Compound  System  Theory  Remark  Result
reaction of SiH(OH)2-H with F⁻ in water that breaks the Si–H bond  1 M etchant, 3 more waters treated explicitly, associative channel  PBE0-D3(BJ)/SMD//B3LYP-D4  this method missed its lab check  ΔG(separated reactants → reactant complex) at 25 °C 12.2 kJ mol⁻¹; free energy of the Si–F bond-forming transition state TS1 relative to the isolated reactants at 25 °C 46.3 kJ mol⁻¹; free energy of intermediate 1 (adduct) at 25 °C with respect to the separated reactants 31.2 kJ mol⁻¹; ΔG(isolated reactants → transition state 2) for cleavage of the Si–H bond at 25 °C 68.8 kJ mol⁻¹; second-intermediate free energy referenced to the free reactants (bond broken, entering group bonded to the centre, 25 °C) 42.4 kJ mol⁻¹; relative free energy of the product complex (PC) at 25 °C, with the sum of the isolated reactants set to zero -57.4 kJ mol⁻¹
Ir self-diffusion along the coincidence interface of Ir(111) with Ta-terminated WC-type TaN(0001)  16:13 surface unit cells, twist angle 13.9°, in-plane strain in TaN of 2.7% and 2.7%  r²SCAN  this method missed its lab check; an idealized interface  activation energy Q for diffusion parallel to [-101], incl. any defect formation 3.00 eV; activation energy Q for diffusion parallel to [1-21], incl. any defect formation 3.00 eV; change in diffusion activation energy from bulk to boundary (direction of lowest activation energy) -1.33 eV